Simulation summary

- interstitial H near the interface of nitrided SiO2 on Si(110), depth 9.4 Å in Si (interface 1), bonded to 2 Si in charge state +1 and to 1 Si in charge state -1: TASK (remark: one site in one model; a metastable level in HSE06; its depth differs with its charge; the same calculation in HSE06 missed its lab check) ε(0/-1) − E_VBM, Si 0.61 eV
- silicon vacancy near the interface of HfO2/SiO2 on the (001) surface of Si, SiO2/Si(001) interface 1 at the upper face of the Si, 4.4 Å deep in Si, site with Si coordination number 4: DFT-r2SCAN (remark: one site in one model; the defect moves or rebonds away from this site; a nearby site is lower; a lower state of another sort isn't counted; not converged with the cell's size; a broken-symmetry spin state; the same calculation in HSE06 missed its lab check) ε(+2/0) − E_VBM, Si 0.12 eV